LaIrGe (I41md) by PET-OMat-S (machine-learned potential) -> formation energy from the elements -0.83 eV/atom